Computed values

[r²SCAN] La5PtZn2 (No. 55): average net Bader charge per La atom = 1.01 e, average net Bader charge per Pt atom = -2.24 e, average net Bader charge per Zn atom = -1.41 e
[r2SCAN with spin–orbit coupling] Ti3Sn7O20 (No. 65): hole-band spin splitting = 0.00 meV, valence-band spin-splitting coefficient α = 0.00 eV Å, conduction-band spin splitting = 0.00 meV, coefficient α of the linear-in-k spin splitting in the conduction band = 0.00 eV Å
[r²SCAN] Ti3Ta2NbC6 (C2/m): partial DOS of Ti 3d states at E_F per eV and Ti atom = 0.41, partial DOS of Ta 5d states at E_F per eV and Ta atom = 0.35, partial DOS of Nb 4d states at E_F per eV and Nb atom = 0.52, partial DOS of C 2p states at E_F per eV and C atom = 0.15
[r²SCAN] layered perovskite La2Ag2Ti3O10: Ti 3d orbital occupancy per atom = 2.0, barycentre of the filled part of the Ti 3d band referenced to the valence band edge E_v = -3.53 eV, O 2p orbital occupancy per atom = 4.9, barycentre of the filled part of the O 2p band referenced to the valence band edge E_v = -2.57 eV